Calculated properties

crystal & symmetry & functional & remark & magnetic moment [μB/atom] \\
\hline
Sn₂Rh₂Sc & Pmmn, No. 59 & r2SCAN & - & 0.0 \\
Ti3CrAl2 & Cmmm & r2SCAN & - & 0.0 \\
CoLaSi₃ & I4mm, No. 107 & r2SCAN & - & 0.0 \\
In₂TiMg & P4/mmm, No. 123 & r²SCAN+rVV10 & - & 0.0 \\
RbNa3Ag8 & P3m1 & r2SCAN & - & 0.0 \\
potassium tetrafluorobromate(III) & I4/mcm, No. 140 & HSE06+D3 & - & 0.0 \\
Ga₂V₃TiC₂ & P3m1, No. 156 & r2SCAN & - & 0.0 \\
MnCa₂As₂ & Ibam, No. 72 & r²SCAN+rVV10 & - & 0.0 \\
Al₂MgTe₄ & I4̄, No. 82 & HSE06 & - & 0.0 \\
Cu3Te2S & Cmcm & HSE06 & - & 0.0 \\
HgSc₂N & Cmcm, No. 63 & r2SCAN & - & 0.0 \\
huntite-type yttrium gallium borate & - & r²SCAN+rVV10 & - & 0.0 \\
BaP₂ & P2₁/c, No. 14 & r2SCAN & - & 0.0 \\
CdLi₂GeTe₄ & I4̄2m, No. 121 & r²SCAN+rVV10 & - & 0.0 \\
Cu3VTe2Se2 & Cmm2 & r²SCAN+rVV10 & - & 0.0 \\
In₂Rh₆Si & Fm3̄m, No. 225 & r2SCAN & - & 0.0 \\
ZnPtY₄ & F4̄3m, No. 216 & r2SCAN & - & 0.0 \\
CdRh2O4 & Fd-3m & r2SCAN & - & 0.0 \\
Pb₃NiLa₅ & P6₃/mcm, No. 193 & r2SCAN & the magnetic order is undecided & 0.1 \\
scheelite-type potassium metaperiodate & - & HSE06 & - & 0.0 \\
Ga₄Zn₄Cu₄Y & I4/mmm, No. 139 & r2SCAN & - & 0.0 \\
RhSbSe & P2₁3, No. 198 & r²SCAN+D4 & - & 0.0 \\
Ga₃Pd₂Pr & P6/mmm, No. 191 & r2SCAN & 4f moments left out & 0.0 \\
Nb3B2 & P4/mbm & r²SCAN+rVV10 & - & 0.0 \\